DFT results

monoclinic ZrO2, N_O center, 3-fold Zr-coordinated O site, mean distance 2.09 Å, total magnetic moment 1 μB for q = +2 and 0 μB for q = +1, metastable configuration for q = +2
functional: DD-r2SCAN
remark: one charge is never the lowest (negative U); the host also self-traps holes; such values missed their lab check
vertical emission energy for recombination of a valence band hole with the defect in charge state +1: 0.74 eV
vertical optical ionization energy, hole to the valence band, initial charge state +2: 3.44 eV

isolated C atom on suspended pristine monolayer h-BN, atom at the site where it lands
functional: r2SCAN+rVV10
wavenumber of the guest's highest vibration in the harmonic approximation (sheet immobilised): 330 1/cm
harmonic vib. freq. of the guest (2nd highest, frozen host): 163 1/cm
3rd highest harmonic wavenumber of the guest with the sheet frozen: 153 1/cm

a single Sb adatom on Rh(110)
functional: transition-state theory on RPBE with PBEsol's prefactor
remark: the same calculation in r2SCAN+rVV10 missed its lab check on barriers; the prefactor is assumed, and may be tenfold off
exchange rate per path with a surface atom at 25 °C: 4.1e-05 s⁻¹
exchange rate per path with a surface atom at 100 °C: 0.090 s⁻¹
exchange rate per path with a surface atom at 250 °C: 570 s⁻¹
exchange rate per path with a surface atom at 400 °C: 74000 s⁻¹

uncovered Ru(0001) substrate, one impact of a neutral 5 eV Cl atom, θ_i = 0° from the normal, aim point 0.1 Å off the topmost Ru, impact parameter b = 0.10 Å (top Ru) and 1.48 Å (Ru, 2.0 Å deep), T_slab = 0 K
functional: r2SCAN molecular dynamics
remark: one trajectory, not a mean
maximum depth d_max of Cl below the topmost host atom (negative above it): -1.61 angstrom
minimum projectile–Ru distance along the trajectory: 1.66 angstrom
maximum E_recoil over all Ru atoms of the slab: 4.75 eV